DFT results

| formula | symmetry | system | theory | ⟨ε⊥⟩ [%] |
|---|---|---|---|---|
| SnZrBa2O6 | P4/mmm | uniaxially strained by -1% along [001] | PBEsol | 0.228 |